First-principles data

Calculations on monoclinic Sn<sub>2</sub>GeSSe<sub>5</sub> in Cm, No. 8 with HSE06@PBE yield a calculated energy gap of 0.95 eV.